isolated slab with 8 metal-atom layers built from bulk antipolar Pbca HfO₂ in the (001) orientation, indices defined for lattice constants 10.0, 5.2, 5.0 Å, nothing adsorbed by r2SCAN+rVV10 (remark: not checked against measurements) => mean nearest-neighbor cation–anion distance in cation layer 1 from the surface (two-face average) 2.077 Å, mean nearest-neighbor cation–anion distance in cation layer 2 from the surface (two-face average) 2.129 Å, mean nearest-neighbor cation–anion distance in cation layer 3 from the surface (two-face average) 2.133 Å, mean nearest-neighbor cation–anion distance in cation layer 4 from the surface (two-face average) 2.133 Å
a free-standing (001) film of 6 cation layers cut from brookite (Pbca) TiO2, indexed on a 9.2 × 5.4 × 5.1 Å cell, with 7 H2O taken up on each face per 50 Å² cell by r2SCAN+rVV10 (remark: not checked against measurements) => mean nearest-neighbor cation–anion distance in cation layer 1 from the surface (two-face average) 1.937 Å, mean nearest-neighbor cation–anion distance in cation layer 2 from the surface (two-face average) 1.945 Å, mean nearest-neighbor cation–anion distance in cation layer 3 from the surface (two-face average) 1.942 Å
unsupported w-AlN(0001) film (P6_3mc, 6 cation layers), 3 H⁺ on the negative surface balanced by as many OH⁻ on the positive surface, adsorbed in a 33 Å² (2×2) cell by r2SCAN+rVV10 (remark: not checked against measurements) => mean cation–anion bond length in cation layer 1 (numbered from the positively polarized face) 1.937 Å, mean cation–anion bond length in cation layer 2 (numbered from the positively polarized face) 1.877 Å, mean cation–anion bond length in cation layer 3 (numbered from the positively polarized face) 1.890 Å, mean cation–anion bond length in cation layer 4 (numbered from the positively polarized face) 1.890 Å, mean cation–anion bond length in cation layer 5 (numbered from the positively polarized face) 1.890 Å, mean cation–anion bond length in cation layer 6 (numbered from the positively polarized face) 1.876 Å
a free-standing (210) film of 5 cation layers cut from rock salt (Fm-3m) MgO, bare by r2SCAN+rVV10 (remark: not checked against measurements) => mean nearest-neighbor cation–anion distance in cation layer 1 from the surface (two-face average) 2.047 Å, mean nearest-neighbor cation–anion distance in cation layer 2 from the surface (two-face average) 2.055 Å, mean nearest-neighbor cation–anion distance in cation layer 3 from the surface (two-face average) 2.097 Å
unsupported 8-cation-layer Hf₀.₅Zr₀.₅O₂ (010) slab cleaved from the monoclinic P21/c phase, Hf and Zr alternating from plane to plane, clean and uncapped by r2SCAN+rVV10 (remark: not checked against measurements) => ⟨d_bond⟩ in cation layer 1 from the higher-E_vac face 2.083 Å, ⟨d_bond⟩ in cation layer 2 from the higher-E_vac face 2.136 Å, ⟨d_bond⟩ in cation layer 3 from the higher-E_vac face 2.131 Å, ⟨d_bond⟩ in cation layer 4 from the higher-E_vac face 2.132 Å, ⟨d_bond⟩ in cation layer 5 from the higher-E_vac face 2.132 Å, ⟨d_bond⟩ in cation layer 6 from the higher-E_vac face 2.130 Å
a free-standing (110) film of 10 cation layers cut from monoclinic (P21/c) ZrO2, bare by r2SCAN+rVV10 (remark: not checked against measurements) => mean nearest-neighbor cation–anion distance in cation layer 1 from the surface (two-face average) 2.079 Å, mean nearest-neighbor cation–anion distance in cation layer 2 from the surface (two-face average) 2.137 Å, mean nearest-neighbor cation–anion distance in cation layer 3 from the surface (two-face average) 2.134 Å, mean nearest-neighbor cation–anion distance in cation layer 4 from the surface (two-face average) 2.140 Å, mean nearest-neighbor cation–anion distance in cation layer 5 from the surface (two-face average) 2.141 Å
a free-standing (-201) film of 6 cation layers cut from β (C2/m) Ga2O3, indexed on a 12.2 × 3.0 × 5.8 Å cell, 2×1 cell, with 2 × (O replaced by 2 F) on each face per 45 Å² cell by r2SCAN+rVV10 (remark: not checked against measurements) => mean nearest-neighbor cation–anion distance in cation layer 1 from the surface (two-face average) 1.956 Å, mean nearest-neighbor cation–anion distance in cation layer 2 from the surface (two-face average) 1.911 Å, mean nearest-neighbor cation–anion distance in cation layer 3 from the surface (two-face average) 1.934 Å
unsupported (100) nanosheet of 8 cation layers taken from the Pbcn polymorph of SnO₂ (isostructural with α-PbO₂), indices defined for lattice constants 4.7, 5.7, 5.2 Å, nothing adsorbed by r2SCAN+rVV10 (remark: not checked against measurements) => mean nearest-neighbor cation–anion distance in cation layer 1 from the surface (two-face average) 2.022 Å, mean nearest-neighbor cation–anion distance in cation layer 2 from the surface (two-face average) 2.059 Å, mean nearest-neighbor cation–anion distance in cation layer 3 from the surface (two-face average) 2.062 Å, mean nearest-neighbor cation–anion distance in cation layer 4 from the surface (two-face average) 2.062 Å
a free-standing (11-20) film of 6 cation layers cut from α (corundum, R-3c) Al2O3, indexed on a 4.8 × 4.8 × 13.0 Å cell, with 2 × (O replaced by 2 F) on each face per 36 Å² cell by r2SCAN+rVV10 (remark: not checked against measurements) => mean nearest-neighbor cation–anion distance in cation layer 1 from the surface (two-face average) 1.841 Å, mean nearest-neighbor cation–anion distance in cation layer 2 from the surface (two-face average) 1.896 Å, mean nearest-neighbor cation–anion distance in cation layer 3 from the surface (two-face average) 1.899 Å
a free-standing (11-20) film of 14 cation layers cut from wurtzite (P63mc) ZnO, bare by r2SCAN+rVV10 (remark: not checked against measurements) => mean nearest-neighbor cation–anion distance in cation layer 1 from the surface (two-face average) 1.889 Å, mean nearest-neighbor cation–anion distance in cation layer 2 from the surface (two-face average) 1.966 Å, mean nearest-neighbor cation–anion distance in cation layer 3 from the surface (two-face average) 1.971 Å, mean nearest-neighbor cation–anion distance in cation layer 4 from the surface (two-face average) 1.969 Å, mean nearest-neighbor cation–anion distance in cation layer 5 from the surface (two-face average) 1.968 Å, mean nearest-neighbor cation–anion distance in cation layer 6 from the surface (two-face average) 1.968 Å
free-standing (01-11) film of 6 cation layers cut from hexagonal (P-3m1) La2O3, Miller indices referred to a 3.9 × 3.9 × 6.1 Å cell, 2×1 surface cell, 5 H₂O adsorbed per 55 Å² cell on each surface by r2SCAN+rVV10 (remark: not checked against measurements) => mean nearest-neighbor cation–anion distance in cation layer 1 from the surface (two-face average) 2.498 Å, mean nearest-neighbor cation–anion distance in cation layer 2 from the surface (two-face average) 2.448 Å, mean nearest-neighbor cation–anion distance in cation layer 3 from the surface (two-face average) 2.450 Å